Simulation summary

Within r2SCAN with HSE06's shift, amorphous Sc50Ta50 oxide (remark: a learned potential made the glass) is found to have a theoretical Tauc gap energy E_T of 4.90 eV and a refractive index at 633 nm of 2.142.